monoclinic ZrO$_2$ (No. 14), complex formed by Sr incorporated on the Zr sublattice and Ta incorporated on the Zr sublattice by DFT-HSE06 => ε(1-/2-) − E$_v$ 4.91 eV, E$_c$ − ε(1-/2-) 0.29 eV
P$_2$TeSe$_6$ (No. 146) by DFT-HSE06 => computed monolayer band gap 2.08 eV
Ba2BN2F (Pnma), interstitial H by DFT-HSE06 => ε(1+/1-) − E$_v$ 2.29 eV, E$_c$ − ε(1+/1-) 1.40 eV
YF3 (P-3c1), (10-11) surface, ending in F over half a plane of F, half a plane of F and Y, from the bulk band edges by DFT-r2SCAN => CBM depth below vacuum 1.05 eV
CuCdAlTe$_3$ (No. 8), Cu vacancy, in the growth that favours it most by r²SCAN+rVV10 with HSE06 band edges => formation energy (charge 0, Fermi level at VBM) 0.53 eV, formation energy (charge -1, Fermi level at VBM) 0.57 eV
hexagonal ZnTiO$_3$, F incorporated on the O sublattice by DFT-HSE06 (remark: further charges may be stable) => 300 K emission peak width (FWHM) for capture of a VBM hole by the 0 charge state 0.70 eV
rock-salt NaCl (Fm-3m), (100) surface, ending in NaCl over NaCl, from the bulk band edges by DFT-HSE06 => ionisation energy 7.57 eV [measured: NaCl (Fm-3m): ionisation energy = 8.54 eV (photoelectric threshold)]
Y$_2$SiO$_4$(CO$_3$) (No. 2), (001) surface, outermost layer 2 O, subsurface O, from the bulk band edges by DFT-HSE06 => CBM depth below vacuum 1.08 eV
Cu$_2$CdSiTeSe$_3$ (No. 8), Te vacancy, in the growth that favours it most by r²SCAN with HSE06 band edges => energy of defect formation with the Fermi level at the gap centre 1.87 eV
SrMgSbF (No. 129), Sr vacancy by r²SCAN with HSE06 band edges => ε(0/1-) − E$_v$ 0.03 eV, E$_c$ − ε(0/1-) 1.65 eV, ε(1-/2-) − E$_v$ 0.13 eV, E$_c$ − ε(1-/2-) 1.56 eV
PdIn (No. 221), (111) surface, outermost layer In, subsurface Pd by DFT-r2SCAN => work function φ 4.47 eV
Ga$_7$AlSb$_8$ (No. 216), interstitial Sb by r²SCAN+rVV10 with HSE06 band edges => N$_{unpaired}$ (q = +1) 0.00, N$_{unpaired}$ (q = 0) 1, N$_{unpaired}$ (q = -1) 0.00
CdZnSe$_2$ (No. 115), H at an interstitial site by DD-RSH-CAM => ε(1+/1-) − E$_v$ 1.96 eV, E$_c$ − ε(1+/1-) 0.42 eV
orthorhombic Gd$_2$Si$_2$O$_7$ (No. 62), (210) surface, outermost layer O, subsurface O by DFT-r2SCAN => outward relaxation of surface O atoms relative to the slab center -0.15 Å
stannite Cu2HgGeS4 (I-42m), La on Hg's site, in the growth that favours it most by r²SCAN with HSE06 band edges => energy of defect formation with the Fermi level at the gap centre 1.49 eV
InAs, I incorporated on the As sublattice, in the growth that favours it most by r²SCAN+rVV10 with HSE06 band edges (remark: further charges may be stable) => energy of defect formation with the Fermi level at the gap centre 0.48 eV
stannite-type Cu$_2$CdSnTe$_4$, Sn vacancy by r²SCAN+rVV10 with HSE06 band edges => ε(2-/3-) − E$_v$ 0.60 eV, E$_c$ − ε(2-/3-) 0.10 eV
MgSi0.5Ge0.5N2 (Pna21), random alloy by DFT-HSE06 => bandgap calculated with spin–orbit coupling (SOC) 4.87 eV, computed minimum direct band gap 4.96 eV, computed bandgap bowing coefficient b 0.38 eV
MgO, H at an interstitial site by r²SCAN with HSE06 band edges => 300 K emission peak width (FWHM) for capture of a VBM hole by the -1 charge state 0.85 eV
(100)-oriented TaBaF7 surface (#205), F termination above F, F (out of TaF), F, Ta (out of TaF) and F, from the bulk band edges by DFT-r2SCAN => CBM depth below vacuum 4.45 eV
InGeSbO$_6$ (No. 102), (100) surface, outermost layer 2 O, subsurface O by DFT-r2SCAN => surface formation energy 1.14 J/m²
AgGa$_{0.633}$In$_{0.367}$O$_2$ (No. 166), substitutionally disordered alloy by DFT-r2SCAN => mean separation between nearest-neighbor gallium and oxygen atoms 2.01 Å, mean separation between nearest-neighbor indium and oxygen atoms 2.16 Å
HfZrO$_4$ (No. 7), complex formed by La incorporated on the Zr sublattice and Sc incorporated on the Hf sublattice, an ordered alloy by DFT-r2SCAN (remark: the host may rearrange around La_Zr–Sc_Hf(+1); the host may rearrange around La_Zr(+1)) => binding energy E$_b$ (positive = bound) for (La$_{\mathrm{Zr}}$–Sc$_{\mathrm{Hf}}$)$^{1+}$ formed from La$_{\mathrm{Zr}}^{1+}$ + Sc$_{\mathrm{Hf}}^{0}$ 0.67 eV
molybdenite (MoS$_2$) (No. 194), complex formed by N incorporated on the S sublattice and Se incorporated on the S sublattice by DFT-HSE06 (remark: N_S–Se_S(-1) has its parts in two layers) => binding energy E$_b$ (positive = bound) for (N$_{\mathrm{S}}$–Se$_{\mathrm{S}}$)$^{1-}$ formed from N$_{\mathrm{S}}^{1-}$ + Se$_{\mathrm{S}}^{0}$ 0.03 eV
Bi$_{12}$TiO$_{20}$ (No. 197), Pb incorporated on the Bi sublattice by DD-RSH-CAM => ε(1+/1-) − E$_v$ 1.49 eV, E$_c$ − ε(1+/1-) 2.68 eV
AlN, complex formed by Ge incorporated on the Al sublattice and Y incorporated on the Al sublattice by DFT-HSE06 => binding energy E$_b$ (positive = bound) for Fermi level at the valence band maximum -0.09 eV, binding energy E$_b$ (positive = bound) for Fermi level in the middle of the gap 0.02 eV, binding energy E$_b$ (positive = bound) for neutral defects 0.42 eV
chalcopyrite BeGeP$_2$, (110) surface, outermost layer P, subsurface BeGe by DFT-r2SCAN => energy separation of unfilled surface states below the conduction-band bottom 0.44 eV, directionally averaged tensile surface stress 0.6 N/m
Tl$_2$CdSnTe$_4$ (No. 121), (100) surface, outermost layer 2 Te, subsurface Tl$_2$CdSn by r²SCAN+rVV10 => outward relaxation of surface Te atoms relative to the slab center 0.01 Å
SrSc$_2$S$_4$ (No. 62), interstitial S, in the growth that favours it most by r²SCAN with HSE06 band edges (remark: further charges may be stable) => energy of defect formation with the Fermi level at the gap centre 1.45 eV
Mg$_3$TeO$_6$ (No. 148), N incorporated on the O sublattice, site 18f at 0.03 0.19 0.88 by r²SCAN with HSE06 band edges => ε(1+/0) − E$_v$ 1.42 eV, E$_c$ − ε(1+/0) 3.68 eV, ε(0/1-) − E$_v$ 2.75 eV, E$_c$ − ε(0/1-) 2.35 eV
BaCaMgF$_6$ (No. 163), (10-10) surface, outermost layer Ca (out of CaMg), subsurface 2 F, 2 F, Mg (out of CaMg) and 2 F, from the bulk band edges by DFT-HSE06 => ionisation energy 8.46 eV
Cu6SnWSe8 (F-43m), (100) surface, ending in half a plane of Cu2Sn over 4 Se by DFT-r2SCAN => work function φ 5.03 eV